{"formula": "Ta3Ru4Ga", "sg": "P4/mmm", "xc": "r²SCAN", "electrons per atom (filled shells, Ga 4p)": 2.3, "band centre from the Fermi level (filled shells, Ga 4p) [eV]": -4.32}
{"formula": "NbB5O10", "sg": "P2_1/c", "xc": "r²SCAN", "electrons per atom (filled shells, Nb 4d)": 2.6, "band centre from the valence band top (filled shells, Nb 4d) [eV]": -4.43, "electrons per atom (filled shells, B 2p)": 1.1, "band centre from the valence band top (filled shells, B 2p) [eV]": -4.55, "electrons per atom (filled shells, O 2p)": 4.8, "band centre from the valence band top (filled shells, O 2p) [eV]": -2.88}